Calculated properties

- Ag1 Sc1 Te2 in P-4m2: r2SCAN min. optical phonon freq. at Γ (imag. as negative) 31.07 cm^-1, Tr(κL)/3 at room temperature 0.838 W/(m·K), lattice thermal conductivity κ⊥ (normal to c) at room temperature 0.871 W/(m·K), isotropic average of the lattice thermal conductivity tensor at room temperature in the absence of isotopic disorder 0.840 W/(m·K)
- Cu2 Hg1 S4 Si1 in Pc, strained +4.5% in shear between [001] and [010]: CHGNet 0.3.0 (machine-learned potential) min. optical phonon freq. at Γ (imag. as negative) 25.69 cm^-1
- Hf1 Pt2 Se6 in P-3m1, at 8 GPa: r2SCAN+D3(BJ) min. optical phonon freq. at Γ (imag. as negative) 40.97 cm^-1
- As2 Mg1 Zn2 in P-3m1, fixed MgZn2P2 cell: HSE06 min. optical phonon freq. at Γ (imag. as negative) 91.54 cm^-1
- C1 Sc1 Te1 Y1 in P-3m1: PBEsol min. optical phonon freq. at Γ (imag. as negative) 76.43 cm^-1, basal-plane resistivity due to electron-phonon scattering at room temperature 40.34 uOhm cm, phonon-limited resistivity along the c axis at room temperature 251.3 uOhm cm, electron-phonon coupling parameter 0.306, mean free path le of conduction electrons at room temperature 5.868 nm
- BaAlCuAs2 in I-4m2: PET-OMAD-S (machine-learned potential) min. optical phonon freq. at Γ (imag. as negative) 61.94 cm^-1
- Pd3CuGa2 in P4/mmm: HSE12s min. optical phonon freq. at Γ (imag. as negative) 67.38 cm^-1
- Ba1 O6 Pb1 W1 in P312, at 4 GPa: PBEsol min. optical phonon freq. at Γ (imag. as negative) 17.25 cm^-1, average high-frequency dielectric constant 5.162, direction-averaged n(0) 2.272